InGaZnO$_{4}$ quenched into the amorphous state at 270 K ps⁻¹, O atom (bonded to 1 In, 1 Ga and 1 Zn; 2.25 Å from the defect) at interstitial H (charge +1; as a hydroxyl; nearest metals In at 2.5 Å, Zn at 2.5 Å, Zn at 2.7 Å, Zn at 2.7 Å and In at 2.7 Å) / DFT (r2SCAN) (remark: such values missed their lab check; a learned potential made the glass) / ¹⁷O NMR quadrupolar coupling parameter C_Q 4.91 MHz / η$_{Q}$ 0.25